## o-hafnium oxide (space group Pca2₁), Zr_Hf–Vac_O pair, charge +1, spin 1/2, on the O site with 3 Hf at a mean 2.10 Å, about C1 symmetry, nucleus: Hf with 6 O at 2.01 to 2.22 Å, 3.92 Å from the atom with the most spin
PBEsol on HSE06 geometries results
remark: the electron may be partly the host's own; the isotropic part lacks core polarization
¹⁷⁷Hf isotropic hyperfine parameter a_iso: 55.1 MHz
axial part (A∥ − A_iso)/2 of the ¹⁷⁷Hf hyperfine tensor: 7.40 MHz